## Ca2 O6 Sn1 Ti1 [P4/mmm, no. 123]
SevenNet-l3i5+D3(BJ) (machine-learned potential) results
formation enthalpy: -2.67 eV atom⁻¹

## Al3 Cu1 [R-3m, no. 166]
SevenNet-l3i5 (machine-learned potential) results
formation enthalpy: -0.06 eV atom⁻¹

## Mn2FeNi9 [P4/mmm]
PBEsol results
remark: doubtful: it includes the strain energy of another functional's geometry
formation enthalpy: -0.08 eV atom⁻¹

## La1 Pt2 Si2 [I4/mmm, no. 139]
PBE results
remark: doubtful: it includes the strain energy of another functional's geometry
formation enthalpy: -0.99 eV atom⁻¹

## C1 Sn7 [Cm, no. 8]
LAK results
remark: doubtful: it includes the strain energy of another functional's geometry
formation enthalpy: 0.51 eV atom⁻¹

## AgCu2Sn [Pm]
r²SCAN results
formation enthalpy: 0.08 eV atom⁻¹

## Ba4 Ge1 Se1 Te4 [R3m, no. 160]
rSCAN results
remark: doubtful: it includes the strain energy of another functional's geometry
formation enthalpy: -1.59 eV atom⁻¹

## Pd3Ni4Ge4Si [I4mm]
LAK results
remark: doubtful: it includes the strain energy of another functional's geometry
formation enthalpy: -0.17 eV atom⁻¹

## Hf1 O5 W1 [I4mm, no. 107]
PW91 results
formation enthalpy: -2.70 eV atom⁻¹

## VCoNiSi3 [R3m]
PBEsol results
formation enthalpy: -0.52 eV atom⁻¹

## Si1 Ta1 [I-4m2, no. 119]
PBEsol results
formation enthalpy: 0.10 eV atom⁻¹

## C5 Ge2 Si3 [R3m, no. 160]
r2SCAN+rVV10 results
remark: doubtful: it includes the strain energy of another functional's geometry
formation enthalpy: 0.48 eV atom⁻¹